DFT results

r²SCANh predicts that triclinic Ba₁₆HgI₄₈Mn₇ (P1̄, No. 2) has a band gap by r2SCANh of 2.61 eV.

r²SCANh predicts that triclinic Ni₁₆O₄₈Si₁₅Sn (P1, No. 1) has a band gap by r2SCANh of 4.05 eV.

r²SCANh predicts that monoclinic F₁₆Mn₂₄O₃₂Si₇Sn (Cm, No. 8) has a band gap by r2SCANh of 3.00 eV.

r²SCANh predicts that monoclinic Bi₂₄Sb₇Te₄₈Ti (Cm, No. 8) has a band gap by r2SCANh of 1.02 eV.